When the (20-25)[1-210] symmetric tilt grain boundary in hcp Hf is calculated with DFT-r2SCAN (remark: not checked against measurements), the perfect-crystal cleavage energy for the planes of the boundary is 4.17 J/m2.
We ran DFT-r2SCAN on the Σ99 (771)[1-10] symmetric tilt grain boundary in rock-salt MgO (remark: not checked against measurements) and found that its perfect-crystal cleavage energy for the planes of the boundary is 5.71 J/m2.